Pd7Cu4In(001) slab (#2), 13.2 Å thick film by DFT-r2SCAN -> surface energy 1.5 J/m2
RbKMnF6(110) slab (#216), 11.8 Å thick film by DFT-HSE06 -> surface energy 0.2 J/m2
KZnP(11-20) slab (#187), 8.1 Å thick film by PET-OMat-S (machine-learned potential) -> surface energy 0.5 J/m2
MgCd2Zn2Se5 (R3m), (11-20) surface, 6.2 Å film by DFT-PBEsol -> surface energy 0.4 J/m2
V2O3 (C2/m), (100) surface, 14.9 Å film by DFT-r2SCAN -> surface energy 1.3 J/m2
Ga2Al3(10-11) slab (#166), 5.0 Å thick film by DFT-HSE06 (remark: doubtful: it includes the strain energy of another functional's geometry) -> surface energy 0.7 J/m2
TlFeSe2(100) slab (#12), 10.3 Å thick film by DFT-HSE06 (remark: not the ground state; doubtful: it includes the strain energy of another functional's geometry) -> surface energy 0.1 J/m2
SnAs(10-10) slab (#194), 3.4 Å thick film by DFT-r2SCAN -> surface energy 0.6 J/m2